Simulation summary

- trigonal Ti$_2$Sn$_2$SSe$_7$ in P3m1, neutral native Se interstitial, 36-atom supercell, referenced to the pure elements: LDA (remark: doubtful: it includes the strain energy of another functional's geometry) formation energy 0.86 eV
- hexagonal Mg$_3$Y$_3$Cu$_2$Ga(10$\bar{1}$0) slab in P$\bar{6}$2m, d$_{slab}$ = 12.9 Å: r²SCAN+D3(BJ)-ATM surface energy per unit area 1.42 J m⁻²
- hexagonal TmPtP in P$\bar{6}$m2: GGA-PBEsol (remark: doubtful) density of states within about 0.4 eV of the Fermi energy 2.681 states/eV per atom
- orthorhombic ordered PtGe$_{0.5}$Sn$_{0.5}$ in Pmmn: r²SCAN calculated band gap 0.00 eV
- orthorhombic ordered Ta$_{0.5}$Nb$_{0.5}$W$_3$ in Imm2: r²SCAN average volume per atom 16.3 A^3/atom
- orthorhombic Ga$_2$AlAs$_3$ in C222$_1$, Si replacing Ga (site 1 of 2), on 1 of 8 sublattice sites: vdW-DF2 (remark: doubtful: it includes the strain energy of another functional's geometry) substitutional energy 1.39 eV
- orthorhombic SrCuZn$_2$Ga(010) slab in Imm2, d$_{slab}$ = 8.5 Å: r²SCAN surface energy per unit area 0.96 J m⁻²
- tetragonal ordered Ge$_{0.5}$Si$_{0.5}$O$_2$ in I$\bar{4}$, Ga replacing Ge, on 1 of 5 sublattice sites: GGA-PBEsol substitutional energy 2.29 eV
- orthorhombic Sc$_2$Co$_2$Zn in Immm: GGA-PBEsol average volume per atom 15.1 A^3/atom
- VPd3Cu2, (101) film, about 13 Å thick ({301} on the underlying tetragonal axes), with Ag for the outermost Cu: r²SCAN density of states within about 0.2 eV of the Fermi energy 0.689 states/eV per atom
- monoclinic Rh$_2$In$_9$ in P2$_1$/c: GGA-PBEsol density of states within about 0.4 eV of the Fermi energy 0.319 states/eV per atom
- trigonal Ta$_2$Ti$_2$Cu$_3$ in P3m1: EAM (force field) v$_t$ (polycrystal) 1.704 km/s, Debye temperature derived from elastic moduli 231.6 K